Calculated properties

[DFT-PBEsol] low-cristobalite SiO₂(101) (single-silanol coverage: 4.9 nm⁻²), band of the O-H stretch of hydrogen-bonded OH bonded to Si (one mode per cell) at the reacting site after the step Hf-O-H* + Ti(OMe)4 → Hf-O-Ti(OMe)3* + MeOH (earlier: HfCl4 binds at O-H and loses Cl as HCl, then H2O replaces the grafted group's Cl with OH, releasing HCl (three times)), 1.6 nm² cell (remark: the product may have lower forms): avg. bond length (stretching bonds) = 1.017 Å